With WC, we obtain for Pb substituting for In (Pb_In) in a sheet of ordered In0.5Ga0.5Se0.5Te0.5 (1 in 9) (remark: doubtful) a WF of 4.25 eV. Calculations on a neutral Rh vacancy (V_Rh) (next to 12 Rh) in intermetallic FeRh4 (I4/mmm) (25-atom cell) with r2SCAN meta-GGA (remark: not the ground state) yield an average nearest-neighbor outward relaxation at the defect site of -0.032 Å and a maximum host-atom displacement Δr_max of 0.051 Å. Calculations on the (11-20) facet of Sc2ZrN2 (scandium zirconium nitride) (R-3m) (8.0 Å film) with r²SCAN+SOC yield a WF of 3.08 eV. Calculations on SrAu2SnSeS3 (P1) with PET-MAD-S 1.6 (machine-learned potential) (remark: doubtful: the cell and its end members may not have kept one structure) yield an alloy formation enthalpy from the I222 parent compounds SrAu2SnSe4 and SrAu2SnS4 of 0.171 meV atom⁻¹. Calculations on the (001) facet of intermetallic PdCuSn (I4/mmm) (20.3 Å film) with optB86b-vdW yield a WF of 4.62 eV. With r2SCAN meta-GGA, we obtain for CuInCl4 (I-4) a formation enthalpy of -1.06 eV/atom. Calculations on the (11-20) facet of SnZrBr6 (tin zirconium bromide) (R-3) (17.1 Å film) with HSE06 hybrid DFT yield a computed lowest direct bandgap of 2.514 eV. Calculations on the (10-10) facet of MnHfSb2 (manganese hafnium antimonide) (P-3m1) (13.7 Å film) with HSE12 (remark: doubtful: it includes the strain energy of another functional's geometry) yield a surface energy per unit area of 0.84 J/m2. Calculations on Mo substituting for Fe (Mo_Fe) in B2 CoFe (1 in 16) with DFT (PBEsol) yield a length of lattice vector a of 2.814 Å, an average bond length at the dopant site (8 nearest neighbors) of 2.480 Å and a change in average atomic volume of 1.288 %. With HSE06 hybrid DFT, we obtain for Te substituting for Sb (Te_Sb) in Al6As5Sb (R3) (1 in 4) a computed largest energy gap near the Fermi level of 2.041 eV and a computed occupied-unoccupied gap of 0.000 eV. With DFT (PBEsol), we obtain for the (10-11) facet of hexagonal Pu2O3 (8.5 Å film) (remark: doubtful) a near-Fermi-level density of states (DOS, window half-width ≈ 0.2 eV) of 1.698 states/eV per atom and a spin polarisation of the electronic states near the Fermi level of 99.78 %. With r²SCAN+SOC, we obtain for the (110) surface of CdF2 (P42/mnm) (10.8 Å film) a conduction band minimum below the vacuum level of 5.10 eV. Experiment gives CdF2 (fluorite, Fm-3m) an electron affinity of 4 eV (single crystal, photoemission yield).